Simulation summary

Pb(HF₂)F₃ [C2/c, monoclinic] by r2SCAN+rVV10 shifted to the HSE06 gap → n(0) 1.61, ion-clamped dielectric constant 2.59, refractive index at 589 nm 1.64, static electronic birefringence 0.140, double refraction for 589 nm light 0.151, ν_d 34
ZnAl₂Se₂S₂ [Pm, monoclinic] by r2SCAN shifted to the HSE06 gap → n(0) 2.27, ion-clamped dielectric constant 5.14, refractive index at 589 nm 2.36, static electronic birefringence 0.049, double refraction for 589 nm light 0.056, ν_d 19
C₂₀H₄₄N₄NiO₄P₂S₄ [P-1, triclinic] by r2SCAN+rVV10 shifted to the HSE06 gap → n(0) 1.63, ion-clamped dielectric constant 2.64, refractive index at 589 nm 1.65, static electronic birefringence 0.145, double refraction for 589 nm light 0.163, ν_d 40
Ra₂RuF₈ [C2/m, monoclinic] by r2SCAN shifted to the HSE06 gap → n(0) 1.54, ion-clamped dielectric constant 2.38, refractive index at 589 nm 1.56, static electronic birefringence 0.049, double refraction for 589 nm light 0.054, ν_d 53
K₂BaRhO₄ [I-4m2, tetragonal] by r2SCAN shifted to the HSE06 gap → n(0) 2.08, ion-clamped dielectric constant 4.31, refractive index at 589 nm 2.24, static electronic birefringence 0.416, double refraction for 589 nm light 0.553, E_onset (direct absorption, α = 1/μm) 2.59 eV
Cs₃Ac(AsO₄)₂ [P-3m1, trigonal] by r2SCAN shifted to the HSE06 gap → n(0) 1.69, ion-clamped dielectric constant 2.86, refractive index at 589 nm 1.71, static electronic birefringence 0.003, double refraction for 589 nm light 0.003, ν_d 53
Tl₃Tm₂SbS₆ [C2/m, monoclinic] by r2SCAN+rVV10 shifted to the HSE06 gap → n(0) 3.00, ion-clamped dielectric constant 8.99, refractive index at 589 nm 3.57, static electronic birefringence 0.043, double refraction for 589 nm light 0.072, E_onset (direct absorption, α = 1/μm) 1.78 eV
KRhHF₆ [P1, triclinic] by r2SCAN shifted to the HSE06 gap → n(0) 1.61, ion-clamped dielectric constant 2.59, refractive index at 589 nm 1.68, static electronic birefringence 0.138, double refraction for 589 nm light 0.179, E_onset (direct absorption, α = 1/μm) 2.39 eV